Simulation summary

r2SCAN predicts that half-Heusler BiNiSm has a density of 9.98 g/cm³ and an energy above competing phases of 24 meV/atom.